First-principles data

## SiI3At (Pmn21), at 4 GPa
r2SCAN+D3(BJ) results
theoretical direct band gap: 1.641 eV

## chalcopyrite CuAlTe2, +1.5% isotropic strain within the (001) plane
B3LYP results
theoretical direct band gap: 2.427 eV
experimental value: unstrained CuAlTe2 (I-42d): band gap = 2.06 eV

## C2H6Cl5TaTe (Cmc21), applied [010]–[001] shear of +5.4%
LDA results
theoretical direct band gap: 1.759 eV

## HgB2C8N8 (P-3m1), at 0.5 GPa
HSE06+D3 results
theoretical direct band gap: 6.443 eV

## InGa5P2As4 (Pm), +1.2% biaxial strain in the (001) plane
HSE06 results
theoretical direct band gap: 1.190 eV
hole effective mass (harmonic mean over directions): 0.157 m_0
strain energy: 3.393 meV/atom
avg. in-plane stress (+ = tension): 1.935 GPa

## TiNiSn (F-43m), in the ZrNiSn lattice
PBEsol results
theoretical direct band gap: 1.103 eV

## CsKTeF6 (P312), applied [0001]–[11-20] shear of +3.6%
DD-RSH-CAM results
theoretical direct band gap: 8.498 eV
optical transition energy (median): 15.90 eV

## Sn2As2Te5 (P-3m1), -1.5% biaxial strain in the (0001) plane
r2SCAN+rVV10 results
theoretical direct band gap: 0.226 eV

## LiLa2NbO6 (P21/c), +1% [001] uniaxial strain
B1WC results
theoretical direct band gap: 5.057 eV

## RaPbCl6 (R-3)
HSE06 results
theoretical direct band gap: 2.739 eV
hole effective mass (harmonic mean over directions): 1.988 m_0

## PbInAlF6 (P312)
DD-r2SCANH results
theoretical direct band gap: 5.725 eV

## GaAl4AsSb4 (Imm2)
PBEsol+D3(BJ) results
theoretical direct band gap: 0.568 eV